Computed values

LAK on r²SCAN geometries run on InGaZnO4 in a low-density amorphous state at 5.24 g/cm³, O atom (neighbours Ga at 1.84 Å (which has 3 O), Ga at 1.85 Å (4 O), Zn at 2.13 Å (4 O); 3.32 Å from the defect) at an O vacancy (charge +1; the missing O was bonded to 2 Ga and 1 Zn; nearest metals Ga at 1.8 Å, Zn at 2.1 Å, Ga at 2.7 Å, Zn at 3.1 Å and Zn at 3.6 Å) (remark: a learned potential made the glass; this form is never the stable one in HSE06) finished: s-projected atomic spin population (PAW sphere) = 0.005 electrons, l = 1 projected spin population in the atom's PAW augmentation sphere = 0.056 electrons